Computed values

r2SCAN+rVV10 run on isolated slab with 8 metal-atom layers built from bulk P21/c HfO₂ in the (011) orientation, each face with 3 O exchanged for NH per 37 Å² (remark: not checked against measurements) finished: average net cation charge from Bader analysis in cation layer 1 from the surface, mean of both surfaces = 2.50 e, average net cation charge from Bader analysis in cation layer 2 from the surface, mean of both surfaces = 2.58 e, average net cation charge from Bader analysis in cation layer 3 from the surface, mean of both surfaces = 2.64 e, average net cation charge from Bader analysis in cation layer 4 from the surface, mean of both surfaces = 2.65 e
r2SCAN+rVV10 run on freestanding ZrO₂ membrane with (111) faces and 8 cation layers, derived from the polar oIII polymorph (Pca2_1), polar axis ∥ c, adsorbate-free (remark: not checked against measurements) finished: average cation Bader charge in cation layer 1 (counted from the positive polar surface) = 2.64 e, average cation Bader charge in cation layer 2 (counted from the positive polar surface) = 2.68 e, average cation Bader charge in cation layer 3 (counted from the positive polar surface) = 2.68 e, average cation Bader charge in cation layer 4 (counted from the positive polar surface) = 2.68 e, average cation Bader charge in cation layer 5 (counted from the positive polar surface) = 2.68 e, average cation Bader charge in cation layer 6 (counted from the positive polar surface) = 2.68 e
r2SCAN+rVV10 run on a free-standing (100) film of 8 cation layers cut from polar orthorhombic (Pca21) Hf0.5Zr0.5O2, polar axis c, Hf and Zr in alternate planes, bare (remark: not checked against measurements) finished: average cation Bader charge in cation layer 1 (counted from the positive polar surface) = 2.59 e, average cation Bader charge in cation layer 2 (counted from the positive polar surface) = 2.66 e, average cation Bader charge in cation layer 3 (counted from the positive polar surface) = 2.67 e, average cation Bader charge in cation layer 4 (counted from the positive polar surface) = 2.67 e, average cation Bader charge in cation layer 5 (counted from the positive polar surface) = 2.67 e, average cation Bader charge in cation layer 6 (counted from the positive polar surface) = 2.67 e
r2SCAN+rVV10 run on unsupported ultrathin film of alpha-phase Al₂O₃ (corundum, R3̄c) consisting of 12 cation layers parallel to (101̄0), orientation given for a 4.8 × 4.8 × 13.0 Å bulk cell, each surface carrying 6 adsorbed HF per 62 Å² (remark: not checked against measurements) finished: average net cation charge from Bader analysis in cation layer 1 from the surface, mean of both surfaces = 2.53 e, average net cation charge from Bader analysis in cation layer 2 from the surface, mean of both surfaces = 2.52 e, average net cation charge from Bader analysis in cation layer 3 from the surface, mean of both surfaces = 2.52 e, average net cation charge from Bader analysis in cation layer 4 from the surface, mean of both surfaces = 2.52 e, average net cation charge from Bader analysis in cation layer 5 from the surface, mean of both surfaces = 2.52 e, average net cation charge from Bader analysis in cation layer 6 from the surface, mean of both surfaces = 2.52 e
r2SCAN+rVV10 run on (101̄0) slab in vacuum with 6 cation layers cleaved from bulk wurtzite AlN (space group P6_3mc), 3 adsorbed HF per face in a 2×1 cell (31 Å²) (remark: not checked against measurements) finished: average net cation charge from Bader analysis in cation layer 1 from the surface, mean of both surfaces = 2.43 e, average net cation charge from Bader analysis in cation layer 2 from the surface, mean of both surfaces = 2.42 e, average net cation charge from Bader analysis in cation layer 3 from the surface, mean of both surfaces = 2.42 e
r2SCAN+rVV10 run on a free-standing (0001) film of 3 cation layers cut from wurtzite (P63mc) ZnO, 2×2 cell, with 2 × (F⁻ added on the positive face and H⁺ added on the negative face) per 36 Å² cell (remark: not checked against measurements) finished: average cation Bader charge in cation layer 1 (counted from the positive polar surface) = 1.32 e, average cation Bader charge in cation layer 2 (counted from the positive polar surface) = 1.27 e, average cation Bader charge in cation layer 3 (counted from the positive polar surface) = 1.26 e
r2SCAN+rVV10 run on free-standing TiO₂(110) (α-PbO₂-type parent phase, Pbcn, No. 60, thickness of 4 cation layers), hkl relative to a 4.5 Å × 5.5 Å × 4.9 Å cell, unpassivated (remark: not checked against measurements) finished: average net cation charge from Bader analysis in cation layer 1 from the surface, mean of both surfaces = 2.30 e, average net cation charge from Bader analysis in cation layer 2 from the surface, mean of both surfaces = 2.35 e
r2SCAN+rVV10 run on unsupported ultrathin film of alpha-phase Ga₂O₃ (corundum, R3̄c) consisting of 7 cation layers parallel to (112̄0), hkl relative to a 5.0 Å × 5.0 Å × 13.4 Å cell, unpassivated (remark: not checked against measurements) finished: average net cation charge from Bader analysis in cation layer 1 from the surface, mean of both surfaces = 1.91 e, average net cation charge from Bader analysis in cation layer 2 from the surface, mean of both surfaces = 1.97 e, average net cation charge from Bader analysis in cation layer 3 from the surface, mean of both surfaces = 1.98 e, average net cation charge from Bader analysis in cation layer 4 from the surface, mean of both surfaces = 1.98 e
r2SCAN+rVV10 run on (112̄0) slab in vacuum with 7 cation layers cleaved from bulk wurtzite GaN (space group P6_3mc), no adsorbates (remark: not checked against measurements) finished: average net cation charge from Bader analysis in cation layer 1 from the surface, mean of both surfaces = 1.52 e, average net cation charge from Bader analysis in cation layer 2 from the surface, mean of both surfaces = 1.62 e, average net cation charge from Bader analysis in cation layer 3 from the surface, mean of both surfaces = 1.61 e, average net cation charge from Bader analysis in cation layer 4 from the surface, mean of both surfaces = 1.62 e
r2SCAN+rVV10 run on unsupported (110) thin film of fluorite-structured CeO₂ (Fm-3m) with 3 cation layers, no adsorbates (remark: not checked against measurements) finished: average net cation charge from Bader analysis in cation layer 1 from the surface, mean of both surfaces = 2.31 e, average net cation charge from Bader analysis in cation layer 2 from the surface, mean of both surfaces = 2.38 e